Q: What does r2SCAN+rVV10 give for tetragonal HfCs4S4 (space group I-42m)?
A: The VB1–VB2 splitting is 0.00 eV.

Task: estimate the r²SCAN result for orthorhombic Ga3PSe3 (space group Pmn2_1).
Answer: VB1–VB2 splitting 0.06 eV

Task: estimate the r²SCAN result for rhombohedral BiLiSe2 (space group R-3m).
Answer: VB1–VB2 splitting 0.71 eV

Task: estimate the r²SCAN result for orthorhombic Ta2Ag2SrO7 (space group Immm).
Answer: VB1–VB2 splitting 0.16 eV

Q: What does r²SCAN give for triclinic Ga2HgSeS3 (space group P1)?
A: The VB1–VB2 splitting is 0.02 eV.

Task: estimate the r²SCAN result for monoclinic Bi2TbLi3S6 (space group C2/m).
Answer: VB1–VB2 splitting 0.71 eV

Q: What does r2SCAN+rVV10 give for tetragonal SnHgK2Po4 (space group I-42m)?
A: The VB1–VB2 splitting is 0.01 eV.

Q: What does r²SCAN give for CaAl2TeO6 (space group C2/c)?
A: The VB1–VB2 splitting is 0.00 eV.

Q: What does r2SCAN+rVV10 give for orthorhombic InY2Cl7 (space group Pnma)?
A: The VB1–VB2 splitting is 0.00 eV.

Q: What does r²SCAN give for orthorhombic In2Ca8SiN4 (space group Ibam)?
A: The VB1–VB2 splitting is 0.02 eV.

Q: What does r²SCAN give for half-Heusler HfRhAs (space group F-43m)?
A: The VB1–VB2 splitting is 0.00 eV.

Task: estimate the r2SCAN+rVV10 result for orthorhombic CH8BN (space group Pnma).
Answer: VB1–VB2 splitting 0.00 eV

Task: estimate the r2SCAN+rVV10 result for triclinic C11H17Br2InN4OS (space group P-1).
Answer: VB1–VB2 splitting 0.11 eV

Q: What does r²SCAN give for rhombohedral BaRb2P2O7 (space group R32)?
A: The VB1–VB2 splitting is 0.04 eV.

Task: estimate the r2SCAN+rVV10 result for trigonal InHoSrCl6 (space group P-31c).
Answer: VB1–VB2 splitting 0.33 eV

Q: What does r²SCAN give for monoclinic InNaP2O7 (space group P2_1/c)?
A: The VB1–VB2 splitting is 0.06 eV.

Task: estimate the r2SCAN+rVV10 result for orthorhombic ammonium azide (space group Pmna).
Answer: VB1–VB2 splitting 0.00 eV

Q: What does r2SCAN+rVV10 give for Rb2Na2BaSb2 (space group R-3m)?
A: The VB1–VB2 splitting is 0.00 eV.

Q: What does r2SCAN+rVV10 give for rhombohedral antimony selenide (space group R-3c)?
A: The VB1–VB2 splitting is 0.47 eV.

Q: What does r²SCAN give for PbZrO3 (space group Pbam)?
A: The VB1–VB2 splitting is 0.00 eV.

Task: estimate the r²SCAN result for hexagonal CuSm3SiS7 (space group P6_3).
Answer: VB1–VB2 splitting 0.00 eV

Task: estimate the r2SCAN+rVV10 result for tetragonal PdCsPS4 (space group I4/mcm).
Answer: VB1–VB2 splitting 0.20 eV

Task: estimate the r²SCAN result for tetragonal thallium uranate (space group I4/mmm).
Answer: VB1–VB2 splitting 0.84 eV

Task: estimate the r²SCAN result for Dy3O4Br (space group Cmcm).
Answer: VB1–VB2 splitting 0.00 eV

Q: What does r2SCAN+rVV10 give for silver iodide-IV?
A: The VB1–VB2 splitting is 0.00 eV.

Task: estimate the r2SCAN+rVV10 result for InSnTe3 (space group P-31m).
Answer: VB1–VB2 splitting 0.17 eV

Q: What does r2SCAN+rVV10 give for monoclinic palladium tetrachloride (space group C2/c)?
A: The VB1–VB2 splitting is 0.07 eV.

Q: What does r2SCAN+rVV10 give for KAcSeS (space group R3m)?
A: The VB1–VB2 splitting is 0.00 eV.

Q: What does r²SCAN give for K2Zn3SiAs4 (space group C222)?
A: The VB1–VB2 splitting is 0.01 eV.

Q: What does r2SCAN+rVV10 give for tetragonal PbLiSb (space group P4/nmm)?
A: The VB1–VB2 splitting is 0.41 eV.

Q: What does r2SCAN+rVV10 give for triclinic C16H17N3O3 (space group P-1)?
A: The VB1–VB2 splitting is 0.05 eV.

Task: estimate the r2SCAN+rVV10 result for triclinic C13H8BrNO3S (space group P-1).
Answer: VB1–VB2 splitting 0.00 eV